DFT results

Within DFT-r2SCAN, B on Ga's site next to Be on Ga's site in wurtzite GaN in P63mc (charge 0, Cs symmetry, local vibrational mode: the 10th highest of 11, in a phonon gap) is found to have a kinetic energy distribution (KED) fraction for the Be atom in the defect of 0.25, a fraction of the mode's kinetic energy on one N atom 1.60 Å from the defect B atom of 0.17, a kinetic energy distribution (KED) fraction for the B atom in the defect of 0.14, a fraction of the mode's kinetic energy on one N atom 1.66 Å from the defect B atom of 0.08, a fraction of the mode's kinetic energy on one N atom 1.65 Å from the defect B atom of 0.08 and a fraction of the mode's kinetic energy on one N atom 1.67 Å from the defect B atom of 0.05.

The reaction Mg(OH)* + F* → Mg vacancy + MgF(OH)(g) at a top Mg atom (originally bonded to 5 F) on MgF2 surface with (110) orientation (1.58 nm² supercell) was studied in ωB97M-V//r2SCAN+rVV10 (remark: not checked against measurements), where its etch product desorption energy equals 6.06 eV.

Mn migration by the interstitial mechanism in Nb in Im-3m was studied in DFT-r2SCAN, where its net atomic charge of Mn from Bader analysis, lowest-energy state equals -1.01 e, its Mn magnetic moment in the lowest-energy configuration equals 0 Bohr magnetons, its defect-induced volume change upon relaxation, lowest-energy state equals 17.3 Å^3 and its nearest manganese-niobium separation in the lowest-energy state equals 2.18 Å.

The Si_In–H_i complex in CuAu-I ordered In0.5Ga0.5As in P-4m2 (In and Ga in alternate (001) planes (the real alloy is mostly random), charge 0, Cs symmetry, local vibrational mode: the 3rd highest of 5, a bend or wag of H across its bond to Si) was studied in DFT-r2SCAN, where its Δω_harm (H→D at the defect) equals -233.5 cm^-1 and its harmonic H/D frequency ratio with the defect's H replaced by D equals 1.400.

Within rev-vdW-DF2, Nb substituting for one Si atom at a depth of 1.4 Å in Si-terminated RhSi(011) (MnP structure) (indexed with b < a < c) (remark: a whole plane shifted sideways, so it may depend on the slab's size) is found to have a z(Nb) − z(top atoms of clean surface) of -1.50 Å, a displacement Δr of Nb from its nominal lattice site of 0.53 Å, a nearest-neighbor Nb–Rh distance of 2.49 Å, a nearest-neighbor Nb–Si distance of 2.75 Å, an atoms-in-molecules (AIM) charge of niobium of 1.33 e and a Δr_max (host atoms) of 0.56 Å.

surface-bound NO on the mixed Al/Ru-terminated (110) plane of RuAl (supercell area of 1.01 nm²) was studied in rev-vdW-DF2 (remark: lies above a mixture of thinner and denser layers in rev-vdW-DF2), where its Φ(θ = 14.8 nm⁻²) equals 5.88 eV and its mean net charge per adsorbate from Bader analysis, coverage 14.8 per nm² equals -0.47 e.

Within PBEsol ΔSCF on r2SCAN+rVV10 geometries, an O atom (bonded to C; accepting an H bond from O) of intact adsorbed CO2 on hydroxylated monoclinic HfO2(001), with 7.6 bridging OH per nm² (coverage 0.95 per nm²) (remark: its lab check passed, but had no case like this; a bond of the surface opens) is found to have an O 1s BE (vs. E_vac of the adsorbate-free surface, one-point calibration to experiment) of 536.33 eV and an O 1s relative binding energy (substrate line set to zero) of 0.92 eV.

heavily doped AlP (F-43m) with 3.12% substitution of P by C ([C] = 7.6×10²⁰ cm⁻³) (periodically repeated neutral dopants, lattice constants fixed at the undoped r2SCAN values, no SOC) was studied in TASK on r2SCAN geometries (remark: the same calculation in HSE06 missed its lab check), where its optical m* (undoped host, RBA, same hole density p) equals 0.631 mₑ and its unscreened plasma energy E_p for an equal density of holes in the frozen band structure of the undoped crystal equals 1.29 eV.

Within optB88-vdW//rev-vdW-DF2, the reaction WO(C2H5)F3* + H* → WOF3* + C2H6* on W(110) (remark: the same calculation in rev-vdW-DF2 missed its lab check) is found to have an activation barrier with respect to the separately adsorbed reactants of 1.12 eV.

A Zn atom (bonded to 4 O at 1.91 to 2.03 Å) in non-crystalline Ga-Zn oxide of metal composition Ga:Zn = 1:5 (pristine structure from quench run 7) was studied in HSE06 on r2SCAN geometries (remark: such values missed their lab check; a learned potential made the glass), where its ⁶⁷Zn quadrupole coupling C_Q (eQV_zz/h) equals -18.6 MHz.

The Sc_Zr–Ti_Zr complex in m-zirconium(IV) oxide (charge -1, atom: Sc with 7 O at 2.06 to 2.31 Å, part of the defect) was studied in HSE06 ΔSCF on r2SCAN geometries (remark: such values missed their lab check, which had only other elements), where its Sc 2p XPS chemical shift vs. Sc on the Zr site (q = -1) equals 0.15 eV.

A Ga atom (with a share of the trapped electrons; neighbours O at 1.86, 1.88 and 1.92 Å; nearest metal Ga at 2.59 Å; 1.59 Å from the defect) at an O vacancy (charge 0; the missing O was bonded to 3 Ga; nearest metals Ga at 1.4 Å, Ga at 1.6 Å, Ga at 2.8 Å, Ga at 3.2 Å and Ga at 3.4 Å) in non-crystalline In-Ga oxide of metal composition In:Ga = 1:5 was studied in r2SCAN ΔSCF (remark: not checked against measurements; a learned potential made the glass), where its E_B(Ga 2p) − ⟨E_B(Ga 2p, defect-free film)⟩ equals -0.51 eV.

Within rev-vdW-DF2, SiH* on Mo3Si(110) (Si-terminated) with 17.7 F per nm² pre-adsorbed (supercell area of 1.35 nm²) (remark: the surface itself rearranges; the layer rearranges into a higher form than its reference, and a lower one may exist; an adsorbed state may be short-lived) is found to have a net atoms-in-molecules (AIM) charge of the adsorbate of 0.21 e, a change in work function due to adsorption of 0.01 eV and a highest adsorbate normal-mode frequency (harmonic approximation) of 2184 cm^-1.

MoO2F2* → MoOF2* + O* on Mo(110) already carrying 14.3 × 10¹⁴ Al adatoms/cm² (supercell area of 1.12 nm²) was studied in RPBE//rev-vdW-DF2 (remark: an adsorbed state may be short-lived; it may split as it lands), where its forward barrier E_a,fwd, referenced to the adsorbed reactant equals 0.36 eV.

Interstitial C in TaN in P-62m (most stable site, C takes a site of N and pushes that atom out, C next to 5 Ta, host N displaced off the lattice sites, C taken from CH4 with release of H2) was studied in DFT-r2SCAN (remark: not checked against measurements; the lowest interstitial has a host atom off its site, which may take a high barrier to reach; in the undisturbed crystal it would dissolve less, bind to vacancies much more strongly and perhaps move faster), where its E_sol (no ZPE) equals 3.32 eV and its solution energy E_sol including zero-point energy equals 2.79 eV.

Within r2SCAN ΔSCF on r2SCAN+rVV10 geometries, a Fe atom (in C8H17FeN2; bonded to 2 N, and to 2 O of the surface) of the adsorbed product of the step O-H* + Fe(iPr-amd)2 → O-Fe(iPr-amd)* + HiPr-amd (iPr-amd = N,N'-diisopropylacetamidinato) on α-cristobalite SiO2(101) with 4.9 single silanols per nm² (coverage 0.61 per nm²) (remark: not checked against measurements; the product may have lower forms; less sure, as electrons probably drifted into a level that the hole pulls down; about the mean of a spin-split line; functionals disagree widely; less sure for a transition metal in a compound) is found to have a Fe 2p3/2 binding energy shift relative to Fe bonded to 5 C in gas-phase Fe(CO)5 of -1.71 eV and a final-state term of ΔBE(Fe 2p3/2) vs. gas-phase Fe(CO)5 (reference Fe bonded to 5 C) of 0.20 eV.

Within LC-ωPBE, a Si dangling bond (backed by two Si and one O) near the interface of Al2O3 on Si(001) (0.6 Å into the Si from interface 2, the lower (001) face of Si against Al2O3, total charge 0, reaction: Si• + HCl → Si-Cl + H) (remark: one path at one site in one model; the released atom ends up bonded, not free; an end point may not be fully relaxed; more than one step, with one saddle converged; not checked against measurements) is found to have an energy barrier from the initial state to the transition state of 0.03 eV and a backward barrier of 1.40 eV.

Within B3LYP-D4/C-PCM, the second transition state in the aqueous cleavage of the P-O bond of PO(OH)2-OPO(OH)2 (a cluster model of phosphosilicate glass) by H3PO4 (3 further explicit waters, etchant at 1 mol/L, associative path; at this point: P-O breaks and H transfer) is found to have a phosphorus–oxygen separation along the bond to the leaving group of 2.057 Å and an absolute value of the imaginary frequency of 143 cm^-1.

substitutional H at the Mo site 4.6 Å below the Si-terminated (10-11) surface of hexagonal MoSi2 (H at the side of the vacancy, vacancy formation included) was studied in r2SCAN+rVV10 on rescaled rev-vdW-DF2 geometries (remark: the same calculation in rev-vdW-DF2 missed its lab check on pure metals), where its replacement energy of Mo by H, with ½ H2(g) as the H source and solid Mo as the Mo reservoir equals 3.72 eV.

Within RPBE//rev-vdW-DF2, the reaction Ni(acac)2(g) + 16 H2O(g) → Ni(s) + 10 CO2(g) + 23 H2(g) (acac: acetylacetonate) (remark: this method missed its lab check, putting depositions too far uphill) is found to have a reaction energy (electronic) of 7.34 eV, a Gibbs reaction energy at 200 °C, all gases at 1 bar each of -5.34 eV, a Gibbs reaction energy at 300 °C, all gases at 1 bar each of -7.10 eV and a Gibbs reaction energy at 400 °C, all gases at 1 bar each of -8.93 eV.

the gas-phase dissociative electron attachment e⁻ + Co(vtms)(CO)2(NO) → Co(vtms)(CO)(NO)⁻ + CO (vtms: vinyltrimethylsilane) was studied in B2GP-PLYP-D3(BJ)//ωB97X-D3(BJ) (remark: not checked against measurements; the double hybrid and the other functionals disagree), where its minimum energy thermochemically required for the reaction at 0 K equals 0.92 eV.

Within r2SCAN+rVV10, an originally bare rutile-type GeO2(110) slab with 5.6 O nm⁻² removed and 2 F added in place of each (1.07 nm² supercell) (remark: from a provisional projection; sensitive to the slab's thickness) is found to have a mean F-Ge ICOHP for added fluorine bonded to 2 Ge of -4.56 eV and a mean ICOBI per F–Ge bond, added F with 2 Ge neighbours of 0.38.

Within rev-vdW-DF2//r2SCAN+rVV10, the etch step (*Ge)2(*GeH)Ge(OH) + HBr(g) → (*Ge)2GeBr(OH) + *GeH2 (HBr breaking the Ge-Ge dimer bond) on Ge(100)-(2×1) surface with one OH and one H per dimer (all OH on the same side of the dimer row) (at the Ge initially bonded to O at 1.80 Å and to Ge at 2.44, 2.45 and 2.51 Å, breaking its 2.51 Å bond, 1.28 nm² cell) (remark: not checked against measurements; a proton is already shared or passed in the adsorbed state) is found to have a reactant adsorption energy (negative if bound) of -1.01 eV.

threefold-coordinated Ge atom bonded to two Ge and one O, close to the GeO2/Ge(001) interface (0.9 Å into the Ge from interface 1, total charge 0, reaction: Ge-H + NH3 → Ge-NH2 + H2) was studied in HISS (remark: one path at one site in one model; the bonds that change differ from those named; an end point may not be fully relaxed; may include a change elsewhere in the stack; more than one step, with one saddle converged; not checked against measurements), where its transition state (TS) energy with the non-interacting neutral passivated defect and NH3 gas molecule as the reference equals 2.37 eV.